Crystal, Case, Method, Remark, Fraction of sites with stable charge state -1 [%]
H at an interstitial site in amorphous Ga-Zn oxide (Ga:Zn = 5:1 at. ratio), "sample size 32 (sites that can act as electron traps), Fermi level at EC", DD-PBE0, a learned potential made the glass, 100